Co3BSn (Pm-3m) (+0.75% shear strain between [001] and [110]) was studied in LDA, where its theoretical band gap equals 0.00 eV.

Within r²SCANh, C4H20Cl6Ir2O6 (P-1) is found to have a theoretical band gap of 3.40 eV.

Within HSE, Au4Ga4TeSe7 (Pm, No. 6) is found to have a theoretical band gap of 1.72 eV.

LiCaCl3 (Cmc21, No. 36) ([001], [010] shear strain component = +1.12%) was studied in DD-PBE0, where its theoretical band gap equals 8.19 eV.